Computed values

compound  symmetry  case  theory  remark  result
NiAl$_{2}$  -  (100)-oriented film, thickness ≈ 8 Å, indexed as {100} in the underlying tetragonal cell, Ga substituted for the outermost Al  DFT-PBEsol  -  work function 4.7 eV
YbCoIn$_{5}$  P4/mmm  -  HISS  doubtful  density of states within about 0.4 eV of the Fermi level 0.336 states/eV per atom
PtAgBi$_{2}$  P$\bar{3}$m1  (10$\bar{1}$0) slab, 11.5-Å-thick slab  DFT-HSE06  -  density of states within about 0.2 eV of the Fermi level 0.336 states/eV per atom
Sr$_{5}$Mg$_{4}$Zn  P4/mmm  (101) slab, 8.0-Å-thick slab  BEEF-vdW  doubtful: it includes the strain energy of another functional's geometry  surface energy 0.6 J/m2
IrP$_{2}$  P2$_{1}$/c  -  DFT-HSE06  -  energy of formation -0.9 eV/atom
Ag$_{6}$Cu$_{5}$Al  Amm2  neutral Cu vacancy defect (Vac$_\text{Cu}$) (next to 7 Ag and 5 Cu), 36 atoms/cell  DFT-r2SCAN  -  mean outward shift of the defect site's first shell of neighbours -0.005 Å; largest shift of a host atom 0.085 Å
CoPtPdNi  I-4m2  neutral C interstitial, 32-atom cell  DFT-PBEsol  -  density of states within about 0.4 eV of the Fermi level 1.254 states/eV per atom; spin polarisation near the Fermi level -47.47 %; largest spin moment on one atom 1.958 μB
Cd$_{6}$S$_{2}$Se$_{3}$Te  P3m1  neutral Cd vacancy defect (Vac$_\text{Cd}$) (site 6 of 6), pure-element reservoirs, 48-atom supercell  DFT (LDA)  doubtful: it includes the strain energy of another functional's geometry  defect formation energy 3.2 eV